[DFT-r2SCAN] Hf4Pb2C3 [P-3m1], (0001) surface (remark: on (0001), next to Pb): DFT-r2SCAN reaction barrier for H2 dissociation starting from the free molecule and clean surface = 1.62 eV, DFT-r2SCAN transition-state energy for bond cleavage in H2 = 1.62 eV, E_FS(H2 dissociation, adjacent fragments, r²SCAN) = 1.16 eV
[DFT-r2SCAN] Ni12Sb3As2 [P2/m, no. 10], (10-1)-oriented surface (remark: on (10−1), with the saddle 0.15 eV below the gas): DFT-r2SCAN reaction barrier for H2 dissociation starting from the free molecule and clean surface = 0 eV
[DFT-r2SCAN] LiNiAu6 [Pmmm], (101) surface (remark: on the first side of (101), with the saddle 0.04 eV below the gas): DFT-r2SCAN reaction barrier for H2 dissociation starting from the free molecule and clean surface = 0 eV
[DFT-r2SCAN] Mg2RhAuSb2 [I-42d], (110) surface (remark: on (110), nearest to Rh): DFT-r2SCAN reaction barrier for H2 dissociation starting from the free molecule and clean surface = 0.07 eV
[DFT-r2SCAN] TiPt2Cd [P4/mmm, no. 123], (001)-oriented surface (remark: on (001), next to Pt): DFT-r2SCAN reaction barrier for H2 dissociation starting from the free molecule and clean surface = 0.35 eV, E_FS(H2 dissociation, adjacent fragments, r²SCAN) = 0.17 eV, DFT-r2SCAN transition-state energy for bond cleavage in H2 = 0.35 eV
[DFT-r2SCAN] SnSe2 [Fd-3m, no. 227], (100)-oriented surface (remark: on (100), next to Se): DFT-r2SCAN reaction barrier for H2 dissociation starting from the free molecule and clean surface = 1.02 eV, DFT-r2SCAN transition-state energy for bond cleavage in H2 = 1.02 eV, E_FS(H2 dissociation, adjacent fragments, r²SCAN) = 0.50 eV